Calculated properties

Cr₂LiO₄ in Fd3̄m by r²SCAN+U → magnetization 0.84 T, P(EF) 100 %
C₁₀H₂₄Cl₃CuN in P1̄ by r²SCAN+rVV10 → shortest N–H distance 1.03 angstrom, shortest H–C distance 1.09 angstrom, shortest Cu–Cl distance 2.20 angstrom
Na₂Se₂ in P6̄2m by r²SCAN+rVV10 → theoretical direct band gap 1.23 eV
NiPt₃V in C2/c by DFT-r2SCAN → largest local spin moment inside an integration sphere 1.11 μ_B
LiMgNaSn in F4̄3m by DFT-r2SCAN → shortest Li–Sn distance 3.03 angstrom, shortest Na–Li distance 3.03 angstrom, shortest Na–Mg distance 3.03 angstrom
BrHSeTi in R3m by r²SCAN+rVV10 → shortest Ti–H distance 1.96 angstrom, shortest Ti–Se distance 2.57 angstrom, shortest H–Br distance 2.67 angstrom
LiO₈TbW₂ in P2/c by r²SCAN shifted to the HSE06 gap → n (E ∥ b, λ = 589 nm) 2.08, 589 nm index of refraction with vibration direction approximately normal to (100) 2.10, n(589 nm) at 10° from c 2.19
Ca₂Ga₃Sn in Cm by DFT-r2SCAN → free-carrier plasma energy without interband screening 3.66 eV, lowest principal unscreened plasma frequency 3.14 eV, lowest bulk plasmon energy 13.05 eV, solar absorptance of an opaque sample 41 %, fraction of daylight transmitted by a 10-nm-thick film 17 %, energy width ΔE of the hyperbolic window 0.00 eV